Computed values

CaPd5AlGa (space group Cmmm) was studied in OFR2 (remark: doubtful: it includes the strain energy of another functional's geometry), where its energy difference ΔE with respect to the I4mm ordered configuration equals -0.187 meV per atom.
VWMoPd (space group P4mm, #99) (ordering with P4mm symmetry, 43% of pairs unlike) was studied in PET-OMat-S (machine-learned potential), where its energy difference ΔE with respect to the I4mm ordered configuration equals -37.38 meV per atom.
Sc4In3N7 (space group I4/mmm) (I4/mmm order with 57% unlike pairs) was studied in vdW-DF-C09 (remark: doubtful: it includes the strain energy of another functional's geometry), where its energy difference ΔE with respect to the I4mm ordered configuration equals 19.80 meV per atom.
SrLaVO4 (space group Cmmm, #65) was studied in HISS (remark: doubtful: it includes the strain energy of another functional's geometry), where its energy difference ΔE with respect to the I4mm ordered configuration equals 0.675 meV per atom.
InGaAlSb3 (space group P1, #1) (ordered, space group Cm) was studied in DFT-HSE06 (remark: doubtful: it includes the strain energy of another functional's geometry), where its energy difference ΔE with respect to the I4mm ordered configuration equals -1.360 meV per atom.
MgZr2ScRu2 (space group I4/mmm) was studied in TPSS (remark: doubtful: it includes the strain energy of another functional's geometry), where its energy difference ΔE with respect to the I4mm ordered configuration equals -14.06 meV per atom.
ordered KCaAs0.25P0.75 (space group Amm2, #38) was studied in DFT-r2SCAN, where its energy difference ΔE with respect to the I4mm ordered configuration equals 0.002 meV per atom.
Within optPBE-vdW, ordered Hf0.5Ti0.5VGe (space group Cmcm, #63) (remark: doubtful: it includes the strain energy of another functional's geometry) is found to have an energy difference ΔE with respect to the I4mm ordered configuration of 2.217 meV per atom.